Calculated properties

1. low-density amorphous InGaZnO4 (4.75 g/cm³), O atom (bonded to 2 In and 2 Zn; 2.77 Å from the defect) at an O vacancy holding one H (charge -1; as H on metal; the missing O was bonded to 2 In, 1 Ga and 1 Zn; nearest metals Zn at 2.1 Å, Ga at 2.2 Å, In at 2.6 Å, Ga at 3.2 Å and In at 3.2 Å): HSE06 on r2SCAN geometries (remark: such values missed their lab check; a learned potential made the glass; it may ionize in a larger cell; metals trap two of the electrons, and in HSE06 such forms are almost never as stable as charge +1; includes a lasting rearrangement of the glass; the sign means little, as η is near 1) C_Q (e²qQ/h) of ¹⁷O 4.14 MHz